C_As at the B core of the 90° Shockley partial dislocation in BAs (boron monoarsenide) [F4̄3m] (Burgers vector 1/6⟨112⟩, line along ⟨110⟩, glide plane (111), core structure: glide set, with the double-period reconstruction, one defect per 13.5 Å of line) was studied in r2SCAN meta-GGA, where its shortest interatomic distance to C at the core in charge state -1 equals 1.67 Å, its Löwdin Q(C), core site, charge state -1 equals -0.32 e, its distance from the dislocation core center to the most stable site, q = -1 equals 5.3 Å and its percentage excess in Voronoi volume, in the pristine core, at its preferred site in charge state -1 equals -4.8 %.

Within PBEsol on HSE06 geometries, Rh on Zr's site in monoclinic ZrO2 [P21/c] (charge 0, spin 1/2, about C1 symmetry, nucleus: Zr with 7 O at 2.06 to 2.28 Å, 3.41 Å from the atom with the most spin) (remark: not checked against measurements) is found to have a ⁹¹Zr nuclear quadrupole coupling constant (NQCC) of -22.4 MHz.

Within PBEsol ΔSCF on r²SCAN+rVV10 geometries, a Cl atom (bonded to W; Cl-W 2.29 Å) of intact adsorbed WOCl4 on clean (0001)-oriented α-Al₂O₃ surface (at a coverage of 0.73/nm²) (remark: not checked against measurements; partly dissociated, with a bond stretched by over 18%; at best metastable, as a reacted form is lower; a bond of the surface opens; less sure, as electrons probably drifted into a level that the hole pulls down) is found to have a Cl 2p3/2 binding energy shift relative to Cl bonded to W in gas-phase WOCl₄ of -1.60 eV.

Within PBEsol ΔSCF on HSE06 geometries, a Ga atom (bonded to 5 O at 1.85 to 2.13 Å; 2.7 Å from the defect's centre; 4.3 Å into the amorphous InGaZnO4 from the interface) at an O vacancy with added F (charge +1; 1.9 Å into the amorphous InGaZnO4 from the interface) in a stack of a-SiO₂-coated a-InGaZnO₄ (model structure 2) (remark: atoms' shifts narrowly missed their lab check; one small model of the interface) is found to have a XPS binding-energy shift of Ga 2p from the same atom's defect-free value of 0.35 eV, an initial-state term of ΔE_B(Ga 2p) relative to the same atom in the defect-free model of 0.34 eV and a Ga 2p chemical shift due to final-state effects, relative to the same atom in the defect-free system of 0.01 eV.